We ran r2SCAN on r2SCAN+rVV10 geometries on a surface Ti atom (bonded to 6 O; 1.5 Å below the adsorbate-free surface's top heavy atom) beside intact adsorbed MoO2Cl2 on hydroxylated anatase TiO2(001), with 4.7 terminal OH per nm² (coverage 0.78 per nm²) (remark: the real surface's full reconstruction is left out) and found that its ground-state partial charge on Ti from Bader analysis is 2.34 e and its Bader charge of Ti with the core hole (hole charge included) is 2.14 e.

We ran r2SCAN on r2SCAN+rVV10 geometries on a surface Ti atom (bonded to 8 Si, and to F of the adsorbate; level with the adsorbate-free surface's top heavy atom) beside intact adsorbed CH3F on bare, unpassivated (001) surface of the C54 polymorph of TiSi2 (coverage 0.64 × 10¹⁴ cm⁻²) (remark: the thin slab distorts; the surface is metastable, as it has a lower form) and found that its ground-state partial charge on Ti from Bader analysis is 1.30 e and its Bader charge of Ti with the core hole (hole charge included) is 0.91 e.

When the Ti–La complex (Ti_Zr–La_Zr) in monoclinic zirconia (charge -1, atom: Ti with 6 O at 1.81 to 2.16 Å, part of the defect) is calculated with r2SCAN, the ground-state q_Bader(Ti) is 2.31 e.

We ran r2SCAN on r2SCAN+rVV10 geometries on a Ti atom (in Cl3Ti; bonded to 3 Cl, and to 2 O of the surface) of the adsorbed product of the step TiCl4 → TiCl3* + Cl* on beta-Ga2O3 (010) (clean surface) (coverage 0.73 × 10¹⁴ cm⁻²) (remark: the surface is metastable, as it has a lower form; the product may have lower forms; less sure, as electrons probably drifted into a level that the hole pulls down) and found that its Bader charge of Ti with the core hole (hole charge included) is 1.86 e and its core-hole-induced increase in the adsorbate's Bader electron count (overestimates CT) is 0.76.